Computed values

formula & symmetry & method & remark & Ti$_2$C–Ta$_2$C mixing energy (P$\bar{3}$m1 endmembers as reference) [meV atom⁻¹] \\
\hline
Ta5Ti3C4 & Cm & optB88-vdW & doubtful: it includes the strain energy of another functional's geometry & -0.060 \\